{"compound": "reaction AlH3(N(CH3)3)* → AlH2(N(CH3)3)* + H* on Ru(0001) precovered with 3.1 Me-amd per nm²", "system": "1.59 nm² cell, Me-amd: N,N'-dimethylacetamidinate", "method": "optB88-vdW//rev-vdW-DF2", "remark": "the same calculation in rev-vdW-DF2 missed its lab check on clean surfaces' barriers", "forward barrier Ea,fwd, referenced to the adsorbed reactant [eV]": 0.19, "Ea,app (from the gas-phase reactant) [eV]": -1.94}
{"compound": "surface reaction RhCl2_ads → RhCl_ads + Cl_ads on Rh(211) with 3.7 × 10¹⁴ cm⁻² of preadsorbed P", "system": "1.07 nm² cell", "method": "r2SCAN+rVV10//rev-vdW-DF2", "remark": "the same calculation in rev-vdW-DF2 missed its lab check on clean surfaces' barriers; the slab's lower magnetic state isn't used", "forward barrier Ea,fwd, referenced to the adsorbed reactant [eV]": 0.01, "reverse activation barrier from the separately adsorbed products [eV]": 0.45, "transition-state destabilization relative to the clean surface, both energies referenced to the gas (positive = less stable) [eV]": 0.73}